At the DFT-r2SCAN level, Y3Mg4S8 (C2/m) shows an average Bader charge of Y of 1.93 e, an average Bader charge of Mg of 1.71 e and an average Bader charge of S of -1.58 e.
At the DFT-r2SCAN level, monoclinic Co2 Hf6 N1 (#14) shows an average Bader charge of Hf of 1.10 e, an average Bader charge of Co of -2.32 e and an average Bader charge of N of -1.98 e.
At the DFT-r2SCAN level, tetragonal Fe1 Mn2 (#139) shows an average Bader charge of Mn of 0.12 e and an average Bader charge of Fe of -0.25 e.
At the r2SCAN+rVV10 level, Ag5TeSe2 (I4/mmm) shows an average Bader charge of Ag of 0.29 e, an average Bader charge of Te of -0.36 e and an average Bader charge of Se of -0.53 e.
At the DFT-r2SCAN level, tetragonal Au2 Mn1 Rh1 (#119) shows an average Bader charge of Mn of 1.03 e, an average Bader charge of Rh of -0.21 e and an average Bader charge of Au of -0.41 e.
According to r2SCAN+rVV10, hexagonal As3 Sr5 (#193) has an average Bader charge of Sr of 1.31 e and an average Bader charge of As of -2.06 e.
According to DFT-r2SCAN, tetragonal La2 Mg1 Pd5 (#107) has an average Bader charge of La of 1.50 e, an average Bader charge of Mg of 1.48 e and an average Bader charge of Pd of -0.90 e.
At the DFT-r2SCAN level, Ca3SiO4Cl2 (P21/c) shows an average Bader charge of Ca of 1.62 e, an average Bader charge of Si of 3.29 e, an average Bader charge of O of -1.62 e and an average Bader charge of Cl of -0.83 e.